First-principles data

r2SCAN+rVV10 run on tetragonal TiAlN2(001) [rock salt (100)] on top of cubic ZnSe(110) (remark: this method failed a lab check: work of separation) finished: work per unit area to separate the interface into two free surfaces = 0.92 J m⁻²
r2SCAN+rVV10 run on rhombohedral AlF3(0001) on top of hexagonal MoTe2(0001) finished: work per unit area to separate the interface into two free surfaces = 0.18 J m⁻², minimum distance across the interface d_min = 3.19 Å, interface dipole Δ = 0.08 eV
r2SCAN+rVV10 run on trigonal La2O3(0001) on top of InSe(0001) [P6_3/mmc] finished: work per unit area to separate the interface into two free surfaces = 0.42 J m⁻², minimum distance across the interface d_min = 3.36 Å, interface dipole Δ = 0.06 eV
r2SCAN+rVV10 run on hexagonal TiB2(10-11) on top of cubic TiCoSb(110) (remark: this method failed a lab check: work of separation) finished: work per unit area to separate the interface into two free surfaces = 3.06 J m⁻²
r2SCAN+rVV10 run on cubic RuSi(100) on top of monoclinic Ba3As14(001) finished: work per unit area to separate the interface into two free surfaces = 1.28 J m⁻², minimum distance across the interface d_min = 2.39 Å, interface dipole Δ = -0.10 eV
r2SCAN+rVV10 run on rhombohedral HgIn(11-20) on top of orthorhombic Si2CN4(100) (remark: this method failed a lab check: work of separation) finished: work per unit area to separate the interface into two free surfaces = 0.90 J m⁻²
r2SCAN+rVV10 run on tetragonal La2O2Te(101) on top of hexagonal MgTe(10-10) finished: work per unit area to separate the interface into two free surfaces = 0.73 J m⁻², minimum distance across the interface d_min = 1.95 Å, interface dipole Δ = -3.08 eV
r2SCAN+rVV10 run on P-3m1 TiSe2(0001) on P-3m1 La2O3(0001) (remark: this method failed a lab check: work of separation) finished: work per unit area to separate the interface into two free surfaces = 0.38 J m⁻²